Calculated properties

When Pb2CdCl6 in I4/mmm is calculated with GGA-PBE, the softest optical mode frequency at q = 0 (negative if unstable) is -48.25 cm⁻¹. We ran PBEsol+D3(BJ) on In$_2$SeS in P2$_1$/m and found that its volume is 22.6 Å³/atom.